r2SCAN+rVV10 gives a free-standing (001) film of 6 cation layers cut from polar orthorhombic (Pca21) Hf0.5Zr0.5O2 (polar axis c, Hf and Zr in alternate planes, 1×2 cell, with 2 × (OH⁻ added on the positive face and H⁺ added on the negative face) per 53 Å² cell) (remark: not checked against measurements) a mean bond length of OH bound to 2 cations (at the polarization's positive face) of 2.21 Å and a mean Bader charge of OH bound to 2 cations (at the polarization's positive face) of -0.69 e.
r2SCAN+rVV10 gives a T-phase (P42/nmc) ZrO2 (110) film with 8 layers of metal ions and vacuum on both sides (indexed with a = 3.6 Å, b = 3.6 Å, c = 5.2 Å, coverage of 2 H2O per 26 Å² on each surface) (remark: not checked against measurements) a mean bond length of OH bound to 2 cations (at the surface) of 2.23 Å and a mean Bader charge of OH bound to 2 cations (at the surface) of -0.69 e.